HSE06-D3(BJ)//r²SCAN+rVV10 run on amorphous HfO2 with 6.7 OH/nm², reaction [C2H5S]* + Hf(NMe2)4 → NMe2* + [C2H5S]Hf(NMe2)3 (Hf(NMe2)4 = tetrakis(dimethylamido)hafnium) at a full inhibitor layer of ethanethiol (bound by EtSH + OH* → C2H5S* + H2O; 3.3 per nm²), 1.19 nm² cell (remark: not checked against measurements; in the adsorbed product the ligand only bridges to the surface; one patch of a glass that a learned potential made) finished: adsorbed-product state energy with respect to the isolated reactants = -0.77 eV
RPBE//rev-vdW-DF2 run on C–O bond scission in cyclo[CH(O)CHCHCHCH]* to give C5H5* and O* on Ru(10-15) (remark: not checked against measurements) finished: reaction energy for separately adsorbed reactants and products = -1.39 eV
r²SCAN+rVV10//rev-vdW-DF2 run on step NH3* + I* → NH2* + HI* on the Ru/Si-terminated (110) facet of RuSi in the CsCl structure (remark: not checked against measurements) finished: reaction energy for separately adsorbed reactants and products = 1.82 eV
optB88-vdW//rev-vdW-DF2 run on Si(CH3)3* → Si(CH3)2* + CH3* on Al-terminated θ-CuAl2(001) (remark: not checked against measurements) finished: reaction energy for separately adsorbed reactants and products = -0.08 eV
optB88-vdW//rev-vdW-DF2 run on *Ru(C2H5)Cl3 → *RuCl3 + *C2H5 on the Al-terminated (100) facet of RuAl (remark: this method puts whole depositions too far uphill; a bond is so stretched that an adsorbate may be little more than its pieces) finished: reaction energy for separately adsorbed reactants and products = 0.30 eV
rev-vdW-DF2//r²SCAN+rVV10 run on m-ZrO2(-111) fluorinated to 18.0 F per nm², ligand transfer F* + AlCl(CH3)2 → Cl* + AlF(CH3)2, which hands Cl to a top Zr atom (originally bonded to 5 F and 3 O), 1.33 nm² cell (remark: not checked against measurements; other bonds change too; the product has a lower form; the starting site has a lower form; the surface is metastable, as it has a lower form) finished: reaction energy at infinite separation of both reactants and products = 0.94 eV, desorption energy of the volatile product = 2.04 eV
optB88-vdW//r²SCAN+rVV10 run on bare tungsten(110), reaction CHO2* → CHO* + O* at a full inhibitor layer of HCOOH (bound by HCOOH → CHO2* + ½ H2; 7.4 per nm²), 1.48 nm² cell (remark: r2SCAN+rVV10 missed its lab check on layers' densities and losses; the products may lie far above their lowest places) finished: reaction energy ΔE, products in the adsorbed state = 1.60 eV
ωB97M-V//r²SCAN+rVV10 run on fluorine-functionalized amorphous SiO2 at a coverage of 4.1 F/nm², reaction F* + SiMe3(NMe2) → NMe2* + SiMe3F (SiMe3(NMe2) = (dimethylamino)trimethylsilane), 1.45 nm² cell (remark: not checked against measurements; one patch of a glass that a learned potential made; the slab has a lower form) finished: adsorbed-product state energy with respect to the isolated reactants = -1.08 eV, reaction energy including product desorption, relative to the separated reactants = -0.59 eV, E_des of the gaseous product = 0.49 eV
rev-vdW-DF2 run on the reaction CH3CCH3* → CH3CCH2* + H* on Ni/Si-terminated NiSi(111) (remark: not checked against measurements) finished: reaction energy for separately adsorbed reactants and products = -0.97 eV
r²SCAN+rVV10 run on low-k organosilicate glass (SiCOH) with a 1:3 CH3:Si ratio (Si30C10O55H30 supercell), reaction Si-O + H2O → Si-OH + H-O of one molecule with one Si-O bond, lowest found in a search over such bonds (remark: this method missed its lab check on reaction energies; the glass is a bond-switching model) finished: ΔE_rxn (vs. free molecule + empty glass, negative = favourable) = -0.76 eV
RPBE//rev-vdW-DF2 run on the reaction Rh(CH2CHCHCH2)(Cp)* + O* → Rh(CH2CHCCH2)(Cp)* + OH* on Rh(111) (remark: this method puts whole depositions too far uphill) finished: reaction energy for separately adsorbed reactants and products = -0.32 eV
rev-vdW-DF2 on r²SCAN+rVV10 geometries run on amorphous Si28B6P4O75 (BPSG, 3 B : 2 P : 14 Si), reaction Si-O + NH3 → Si-NH2 + H-O of one molecule with one Si-O bond, at one 1.66 Å bond picked for a low transition state, with the attacked Si bonded to 4 O, and the leaving O to 1 P and 1 Si at an angle of 123° to the bond (remark: the same calculation in r2SCAN+rVV10 missed its lab check on reaction energies; the glass is a bond-switching model; other bonds change too; includes a lasting rearrangement of the glass) finished: ΔE_rxn (vs. free molecule + empty glass, negative = favourable) = 0.00 eV
RPBE//rev-vdW-DF2 run on *Mo(CO)3 → *Mo(CO)2 + *CO on the Si-terminated (110) facet of Mo3Si (remark: this method puts whole depositions too far uphill) finished: reaction energy for separately adsorbed reactants and products = 0.24 eV
rev-vdW-DF2 run on elementary step CH3F* + * → CH3* + F* on Ir(111) (remark: not checked against measurements) finished: reaction energy for separately adsorbed reactants and products = -0.39 eV
ωB97M-V//r²SCAN+rVV10 run on amorphous Si3N4 with 4.3 NH2 and 4.3 NH per nm², reaction Mo(MeCp)(CO)2(NO) → Mo(MeCp)(CO)(NO)* + CO (Mo(MeCp)(CO)2(NO) = dicarbonyl(methylcyclopentadienyl)(nitrosyl)molybdenum), 1.16 nm² cell (remark: not checked against measurements; its edge-sharing tetrahedra may be unusually reactive; one patch of a glass that a learned potential made; the slab has a lower form) finished: adsorbed-product state energy with respect to the isolated reactants = -0.43 eV, reaction energy including product desorption, relative to the separated reactants = -0.22 eV, E_des of the gaseous product = 0.20 eV
optB88-vdW//rev-vdW-DF2 run on elementary step AlCl2* + * → AlCl* + Cl* on Mo(321) (remark: this method puts whole depositions too far uphill) finished: reaction energy for separately adsorbed reactants and products = -0.81 eV
rev-vdW-DF2 on r²SCAN+rVV10 geometries run on amorphous La2Si2O7, reaction Si-O + H2O → Si-OH + H-O of one molecule with one Si-O bond, at one 1.59 Å bond picked as typical, with the attacked Si bonded to 4 O, and the leaving O to 1 Si and 2 La at angles of 95° and 119° to the bond (remark: the same calculation in r2SCAN+rVV10 missed its lab check on reaction energies; a learned potential made the glass; other bonds change too; the search is unsure in glasses with a metal; the attacked bond doesn't fully break) finished: ΔE_rxn (vs. free molecule + empty glass, negative = favourable) = 0.69 eV
rev-vdW-DF2 run on reaction Mo(N(CH3)2)(NH2)* → Mo(N(CH3)2)(NH)* + H* on Mo/N-terminated β-Mo2N(001) (remark: this method puts whole depositions too far uphill) finished: reaction energy for separately adsorbed reactants and products = -0.09 eV
r²SCAN+rVV10//rev-vdW-DF2 run on SiH2OH* → SiH2* + OH* on hex. MoSi2(10-11) (Si-term.) (remark: not checked against measurements; the surface itself rearranges) finished: reaction energy for separately adsorbed reactants and products = -0.12 eV
RPBE//rev-vdW-DF2 run on HCN(a) → CH(a) + N(a) on NiAl(110)-Al/Ni (remark: not checked against measurements) finished: reaction energy for separately adsorbed reactants and products = -0.03 eV
r²SCAN+rVV10 run on Ge(100)-(2×1), with one H on each dimer atom, reaction Ge-H* + GeH4 → Ge-GeH3* + H2, 1.28 nm² cell (remark: not checked against measurements; other bonds change too) finished: adsorbed-product state energy with respect to the isolated reactants = -0.46 eV, reaction energy including product desorption, relative to the separated reactants = -0.43 eV, E_des of the gaseous product = 0.03 eV
optB88-vdW//rev-vdW-DF2 run on *CH3CH(CH3)NH2 → *CH3CH(CH3)NH + *H on CoSi2(111) (Si-terminated) (remark: not checked against measurements) finished: reaction energy for separately adsorbed reactants and products = -0.27 eV
ωB97M-V//r²SCAN+rVV10 run on fluorinated β-Ga2O3(010) with 11.6×10¹⁴ F/cm², ligand transfer F* + BCl3 → Cl* + BFCl2, which hands Cl to a top Ga atom (originally bonded to 3 F and 2 O; already with 1 Cl in place of as many F), 1.37 nm² cell (remark: not checked against measurements; the ligand ends on another atom; the surface is metastable, as it has a lower form) finished: reaction energy at infinite separation of both reactants and products = -0.99 eV
HSE06-D3(BJ)//r²SCAN+rVV10 run on model native oxide of Cu: Cu2O(100), bridging OH coverage 5.6 per nm², reaction [C2H5O]* + MoCl5 → Cl* + [C2H5O]MoCl4 at a full inhibitor layer of ethanol (bound by EtOH + OH* → C2H5O* + H2O; 5.6 per nm²), less one molecule per cell,, 1.43 nm² cell (remark: not checked against measurements; in the adsorbed product the ligand only bridges to the surface; its electronic state is in doubt; other bonds change too) finished: adsorbed-product state energy with respect to the isolated reactants = -1.44 eV
rev-vdW-DF2//r²SCAN+rVV10 run on amorphous WO3 with 4.1 × 10¹⁴ OH/cm² (model of W native oxide), reaction O-H* + Ru(acac)2(CO)2 → O-Ru(acac)(CO)2* + Hacac (Ru(acac)2(CO)2 = bis(acetylacetonato)dicarbonylruthenium), 1.46 nm² cell (remark: not checked against measurements; one patch of a glass that a learned potential made) finished: adsorbed-product state energy with respect to the isolated reactants = -0.66 eV, reaction energy including product desorption, relative to the separated reactants = 0.05 eV, E_des of the gaseous product = 0.71 eV
RPBE//rev-vdW-DF2 run on the reaction SiHCl3* → SiHCl2* + Cl* on Si-terminated TiSi(210) (axes b < c < a) (remark: not checked against measurements) finished: reaction energy for separately adsorbed reactants and products = -0.63 eV
optB88-vdW//r²SCAN+rVV10 run on a-MoO3 with 4.1 OH/nm² (Mo native oxide model), reaction EtOH → OEt* + H* (by O-H scission; EtOH = ethanol), 1.46 nm² cell (remark: not checked against measurements; one patch of a glass that a learned potential made) finished: adsorbed-product state energy with respect to the isolated reactants = -0.83 eV
rev-vdW-DF2//r²SCAN+rVV10 run on amorphous Al2O3 with 7.2 OH/nm², reaction O-[C3H9Si]* + MoF6 → O-MoF5* + [C3H9Si]F at a full inhibitor layer of (dimethylamino)trimethylsilane (bound by SiMe3(NMe2) + H* → SiC3H9* + C2H7N; 2.7 per nm²), less one molecule per cell,, 1.11 nm² cell (remark: not checked against measurements; one patch of a glass that a learned potential made; the slab has a lower form) finished: adsorbed-product state energy with respect to the isolated reactants = -1.33 eV, reaction energy including product desorption, relative to the separated reactants = -0.99 eV
r²SCAN+rVV10//rev-vdW-DF2 run on the reaction SiN(CH3)2* → N(CH3)2* + Si* on Si-terminated Mo5Si3(110) (remark: not checked against measurements) finished: reaction energy for separately adsorbed reactants and products = 0.10 eV
RPBE//r²SCAN+rVV10 run on otherwise H-covered Ge/Si(001)-(2×1) with 1 ML Ge, reaction PHC(CH3)3* → PH2* + CH2C(CH3)2(g) (β-hydride elimination; the group's β H atom goes to the P atom that bore the alkyl) at the two atoms of one dimer (Ge-PHC(CH3)3 and Ge-H), 2.36 nm² cell (remark: not checked against measurements) finished: reaction energy to the separated products = 0.18 eV, surface reaction energy excluding product desorption = 0.28 eV, desorption energy of the gas-phase product = -0.10 eV
rev-vdW-DF2 run on PtO* dissociation to Pt* and O* on the Pt(111) surface (remark: this method puts whole depositions too far uphill) finished: reaction energy for separately adsorbed reactants and products = 0.05 eV
RPBE//r²SCAN+rVV10 run on InAs (001) (clean, c(4x4) beta reconstruction), reaction 2 As (top layer) → As2(g) + a dimer vacancy (desorption of a group V dimer) at the two atoms of one dimer (bare As and bare As), the dimer is the middle one of its block, 1.48 nm² cell (remark: not checked against measurements; for the first to leave a perfect terrace) finished: reaction energy to the separated products = 2.88 eV